Formula, Space group, Case, Theory, Maximum first-shell bond length around boron [Å], Strain perpendicular to the (010) plane [%]
orthorhombic BN, Fmm2, -3% isotropic strain within the (010) plane, rev-vdW-DF2, 1.407, -0.298